Simulation summary

Formula; Symmetry; System; Theory; Remark; Electron affinity [eV]
YMoN3; P21/m; (010) surface, 3.6 Å film; DFT-LDA; -; 3.01
MgHN; No. 40; (110) facet, 5.3 Å thick film; rev-vdW-DF2; -; 2.92
KMnCl3; P4/mbm; (100) surface, 3.4 Å film; HSE03; not the ground state; 2.58
ordered PtS₀.₅Se₁.₅; No. 8; two-dimensional structure, thickness of 2 layers; rVV10; doubtful; 5.13
Mg₂ZnO₃; No. 129; (100) facet, 9.0 Å thick film; DFT (PBEsol); -; 3.52
Cs₂PtH₄; No. 136; (100) facet, 12.2 Å thick film; HSE12s; -; 0.98
At; No. 64; two-dimensional structure, thickness of 2 layers; PBEsol+D3(BJ); -; 5.08
BaMg₂Zn₂Ge₂; No. 166; (112̄0) facet, 4.5 Å thick film; r2SCAN meta-GGA; -; 3.10